Q: What does GGA-PBE give for Ni substituting for Co in Fe5Co (Cmmm) (25% Ni)?
A: The unit-cell edge length a is 2.835 angstrom, the b-axis lattice constant is 4.019 angstrom, the cell parameter along the c axis is 12.05 angstrom, the avg. dopant–NN distance (8 neighbors) is 2.461 angstrom and the ΔV_atom/V_atom is -0.059 %.

Q: What does SCAN give for BaCa₂NSb (P4/mmm, #123)?
A: The modulus of rigidity (Hill average) is 34.58 GPa, the VRH Young's modulus is 82.40 GPa, the elastic stiffness coefficient c11 is 97.39 GPa, the elastic stiffness coefficient c12 is 34.23 GPa and the elastic stiffness coefficient c13 is 12.61 GPa.

Task: estimate the GGA-PBEsol result for rock-salt ZnS (Fm3̄m, #225) (remark: doubtful).
Answer: DOS near EF (about ±0.4 eV) 0.130 states/eV per atom

Q: What does GGA-PBE give for PdNiSi₂(100) (P2₁, #4) (t_film = 4.5 Å) (remark: doubtful: it includes the strain energy of another functional's geometry)?
A: The γ_surf is 0.73 J m-2.

Q: What does GGA-PBEsol give for the (100) surface of ZrO2 (P42/nmc) (7.2 Å film)?
A: The CBM depth below vacuum is 2.59 eV.
In the lab, ZrO2 (phase not stated) shows an electron affinity of 2.4 eV.

Task: estimate the r²SCAN result for NiRuSi₄ (P4/mmm, #123).
Answer: V/N 13.9 Å^3/atom

Q: What does GGA-PBEsol give for Ga₆P₃AsSb₂ (Pm, #6)?
A: The unit-cell edge length a is 7.000 angstrom, the b-axis lattice constant is 4.028 angstrom and the cell parameter along the c axis is 9.854 angstrom.

Task: estimate the rev-vdW-DF2 result for WMoVS6 (Cm).
Answer: calculated VBM–CBM gap 0.00 eV